When a loss peak (mostly the antisymmetric deformation of CH3 bonded to Si; the lower in wavenumber of 2 such) in the infrared difference spectrum (after less before, reacting groups only, field normal to the surface, 20 cm-1 line width) of the step O-SiMe3* + ZnEt2 → O-ZnEt* + SiMe3Et (earlier: SiMe3(NMe2) binds at O-H and loses NMe2 as HNMe2) on α-cristobalite SiO2(101) with 4.9 single silanols per nm² (1.6 nm² cell) is calculated with r2SCAN+rVV10 (remark: such values missed their lab check in r2SCAN+rVV10; the product may have lower forms), the harmonic wavenumber is 1446 cm-1.